DFT results

We ran HISS on a Si vacancy with added 4 H near the interface of pseudomorphic Si0.75Ge0.25 on Si(001) (at a depth of 3.4 Å in the Si0.75Ge0.25 from interface 1) (remark: one site in one model; not checked against measurements) and found that its binding energy (positive if bound) relative to 4 free H atoms (Fermi level at the VBM of Si0.75Ge0.25) is 12.60 eV and its binding energy (positive if bound) relative to 4 free H atoms (Fermi level at the CBM of Si0.75Ge0.25) is 11.52 eV.